| crystal | symmetry | case | method | absolute Seebeck coefficient S(T = 600 K) at doping level N = 1e+18 cm⁻³ [μV K⁻¹] | absolute Seebeck coefficient S(T = 600 K) at doping level N = 1e+19 cm⁻³ [μV K⁻¹] | absolute Seebeck coefficient S(T = 600 K) at doping level N = 1e+20 cm⁻³ [μV K⁻¹] | absolute Seebeck coefficient S(T = 600 K) at doping level N = 1e+21 cm⁻³ [μV K⁻¹] |
|---|---|---|---|---|---|---|---|
| WO3 | P212121 | holes | r2SCAN + spin-orbit coupling | 800 | 602 | 404 | 215 |